Calculated properties

compound  symmetry  case  method  remark  surface formation energy [J/m2]
tetragonal Mn₂CoZn  P4mm  (110) surface, 8.0-Å-thick slab  MACE-MPA-0 (machine-learned potential)  -  1.76
CrSi2-type NbGe₂  -  (0001) surface, 9.0-Å-thick slab  r²SCAN  -  1.89
delafossite ScAgO₂  R3̄m  (112̄0) surface, 8.0-Å-thick slab  MACE-MPA-0 (machine-learned potential)  -  0.98
tetragonal YRuSn₃  I4mm  (100) surface, 9.3-Å-thick slab  SevenNet-l3i5 (machine-learned potential)  doubtful: the cells may differ in a second way, such as a distortion that only some of them made, so their differences needn't come from the stated change  0.43
orthorhombic Co₅CuAl₆  Cmmm  (010) surface, 6.1-Å-thick slab  r²SCAN  doubtful: it includes the strain energy of another functional's geometry  2.25
cubic Cu₃Si  Pm3̄m  (111) surface, 8.3-Å-thick slab  HSE06  doubtful: it includes the strain energy of another functional's geometry  1.09
monoclinic Pb₅CdSe₆  C2/m  (010) surface, 19.1-Å-thick slab  optPBE-vdW  doubtful: it includes the strain energy of another functional's geometry  0.48
Ca5Mg  P4/mmm  (110) surface, 11.1 Å film  MEAM (force field)  -  0.48
tetragonal SrZn₂InGa  I4mm  (100) surface, 8.8-Å-thick slab  PET-OMat-S (machine-learned potential)  -  0.67
orthorhombic Sr₂Cu₂Zn  Immm  (100) surface, 4.2-Å-thick slab  r²SCAN  -  0.64
YPt2In  P21/m  (010) surface, 6.5 Å film  r2SCAN+SOC  doubtful: it includes the strain energy of another functional's geometry  1.43
monoclinic Cu₄Al  P2₁/m  (001) surface, 12.7-Å-thick slab  HSE06  doubtful: it includes the strain energy of another functional's geometry  1.61